## In2La4O [No. 139]
DFT (r2SCAN) results
ΔEf: -1.25 eV/atom

## Ag2AcBSeS3 [No. 1]
SevenNet-0 (machine-learned potential) results
ΔEf: -0.83 eV/atom

## rock salt InP
TM results
ΔEf: -0.04 eV/atom
experiment: InP (F-43m): formation enthalpy = -88.7 kJ/mol (298 K)

## Ba2KSbO5 [No. 71]
DFT (PBEsol) results
ΔEf: -2.18 eV/atom

## Ga6HfTi [No. 123]
DFT (PBEsol) results
ΔEf: -0.38 eV/atom

## LaTiAs [P4/nmm]
DFT (r2SCAN) results
ΔEf: -1.07 eV/atom

## SnIn2Ni3 [No. 155]
BEEF-vdW results
ΔEf: -0.09 eV/atom

## Be3ZnSe3Te [Pm]
r²SCAN+SOC results
ΔEf: -0.72 eV/atom